Simulation summary

At the r2SCAN+rVV10 level, a freestanding sheet of MoVSe2Te2 (Pm) (1L nanosheet) (remark: doubtful) shows a work function φ of 5.69 eV. At the LDA level, the (111) surface of SrTl3 (Pm-3m) (16.9 Å film) (remark: doubtful: the cells may differ in a second way, such as a distortion that only some of them made, so their differences needn't come from the stated change) shows a work function φ of 3.42 eV. At the vdW-DF level, the Au5Cu4Ge (1 0 1) surface (P4/mmm) (d_slab = 12.2 Å) shows a work function φ of 4.41 eV. According to LDA, a freestanding sheet of IrSnS4 (C2/m) (layer count 4) has a work function φ of 6.39 eV. At the HSE12s level, the (100) surface of Sn5Se5S (C2/m) (6.1 Å film) (remark: doubtful) shows a work function φ of 4.86 eV. According to PBEsol, the HfRhSi (1 0 0) surface (Pnma) (d_slab = 12.9 Å) has a work function φ of 3.21 eV. According to r2SCAN, the MnPd4Al5 (1 1 0) surface (P4/mmm) (d_slab = 8.5 Å) has a work function φ of 4.77 eV. At the HSE03+SOC level, the Heusler MgPd2Sb (1 1 0) surface (d_slab = 11.4 Å) shows a work function φ of 4.31 eV. At the BLYP level, a film with its surfaces parallel to the (10-10) planes of MgPdGa (slab thickness of about 8 Å, indexed in the ordered cell, Ga atoms nearest the surface replaced with In) shows a work function φ of 3.81 eV. According to LDA, the BaPt2As2 (1 0 0) surface (I4/mmm) (d_slab = 8.9 Å) has a work function φ of 3.88 eV. According to PBEsol, the (10-11) surface of Co3Ge2 (R-3m) (8.3 Å film) has a work function φ of 4.59 eV. According to PBEsol, a film with its surfaces parallel to the (001) planes of YZn3 (t ≈ 10 Å, outermost Zn atoms replaced with Li) has a work function φ of 2.62 eV. At the mBEEF level, the Ca2AuGa (1 1 0) surface (P4/mmm) (d_slab = 7.6 Å) shows a work function φ of 3.32 eV. According to PBEsol, the (100) surface of PuOCl (P4/nmm) (5.9 Å film) (remark: doubtful) has a work function φ of 3.26 eV. At the HSE06 level, the Sr2Ca2SbBiO (1 0 0) surface (I4mm) (d_slab = 11.9 Å) (remark: doubtful) shows a work function φ of 3.16 eV. At the r2SCAN+rVV10 level, the La2CoCuO6 (11-20) surface (R-3) (d_slab = 5.5 Å) shows a work function φ of 5.39 eV. At the SOGGA level, a (0001) film of Mg2Sc3Pd4 (about 9 Å thick (on the ordered crystal's own axes), with Hf for the outermost Sc) shows a work function φ of 2.99 eV. At the vdW-DF2 level, the Nb4GeC2Sb (11-20) surface (P-6m2) (d_slab = 8.2 Å) shows a work function φ of 3.94 eV. According to HSE06, the Hf5RhSb2 (1 0 1) surface (I4/mcm) (d_slab = 12.2 Å) has a work function φ of 3.73 eV. According to BEEF-vdW, the (110) surface of FeCo4 (I4/m) (13.2 Å film) has a work function φ of 4.60 eV. According to PBEsol, a film with its surfaces parallel to the (10-11) planes of YSi2 (t ≈ 8 Å, outermost Si atoms replaced with Ge) has a work function φ of 4.06 eV. At the r2SCAN level, the Ti4AuC2Sb (11-20) surface (P-6m2) (d_slab = 6.2 Å) shows a work function φ of 3.74 eV. At the optB86b-vdW level, the V2WSi6 (0 0 1) surface (C222) (d_slab = 6.4 Å) shows a work function φ of 4.32 eV. According to HISS, the Ca5Au4Ge (1 1 0) surface (P4/mmm) (d_slab = 7.5 Å) has a work function φ of 2.93 eV. According to LDA, a film with its surfaces parallel to the (110) planes of Ti2NbCo (slab thickness of about 8 Å, surface indexed in the ordered cell) has a work function φ of 3.79 eV. At the HSEsol level, the TiAgZnIn (1 1 0) surface (P4mm) (d_slab = 6.3 Å) shows a work function φ of 4.18 eV. At the PBEsol level, the (001) surface of ScNi8P2 (C2/m) (13.4 Å film) shows a work function φ of 4.73 eV. At the HSE06 level, the (10-10) surface of Ru4Pt (P63/mmc) (7.0 Å film) shows a work function φ of 4.98 eV. According to r2SCAN, the (010) surface of TiPtGe2 (Pmc21) (19.3 Å film) has a work function φ of 4.84 eV. At the HSE06 level, the Hf6AuAs2 (10-10) surface (P-62m) (d_slab = 12.8 Å) shows a work function φ of 4.00 eV. At the HISS level, the SrAg2GaSi (1 0 0) surface (I4mm) (d_slab = 4.4 Å) shows a work function φ of 3.48 eV. According to r2SCAN, the (10-10) surface of Zr2Pd4ZnAl (P-3m1) (11.1 Å film) has a work function φ of 3.79 eV.